- HfPdGe (Pnma, orthorhombic): PET-OMAD-S (machine-learned potential) polycrystalline shear modulus in the Voigt-Reuss-Hill approximation 75.75 GPa, Young's modulus (Voigt–Reuss–Hill average) 195.2 GPa, highest zone-center phonon frequency of the computed cell 241.9 cm-1, Voigt-Reuss-Hill Poisson ratio ν_VRH 0.289, speed of sound (longitudinal, polycrystalline) 4.606 km s⁻¹, speed of sound (shear waves, polycrystal) 2.510 km s⁻¹
- Ta₂AlC (R3̄m, rhombohedral): hybrid DFT (HSE06) lowest optical phonon frequency at Γ (imaginary shown as negative) 117.0 cm-1
- AgInSTe (I2₁2₁2₁, orthorhombic): DFT (PBEsol) lowest optical phonon frequency at Γ (imaginary shown as negative) 17.78 cm-1
- CdVPd₂ (P4/mmm, tetragonal): hybrid DFT (HSE06) E_f -0.33 eV per atom